The (Vac_O + Vac_O) complex in α-aluminium oxide (charge -1, spin 1/2, about Ci symmetry, nucleus: Al with 5 O at 1.88 to 1.98 Å, 2.86 Å from the atom with the most spin, mean of 2 alike) was studied in hybrid DFT (HSE06) (remark: the isotropic part lacks core polarization), where its ²⁷Al principal hyperfine constant Aii (smallest in magnitude) equals 41.4 MHz, its principal ²⁷Al hyperfine coupling of second-largest magnitude equals 41.8 MHz and its principal ²⁷Al hyperfine coupling of largest magnitude equals 48.5 MHz.
N_Al in wurtzite aluminium nitride (P6₃mc, hexagonal) (charge +3, spin 1/2, about Cs symmetry, nucleus: Al with 4 N at 1.88 to 1.91 Å, 4.77 Å from the atom with the most spin, mean of 2 alike) was studied in hybrid DFT (HSE06) (remark: the isotropic part lacks core polarization), where its ²⁷Al principal hyperfine constant Aii (smallest in magnitude) equals 0.82 MHz, its principal ²⁷Al hyperfine coupling of second-largest magnitude equals 0.92 MHz and its principal ²⁷Al hyperfine coupling of largest magnitude equals 1.51 MHz.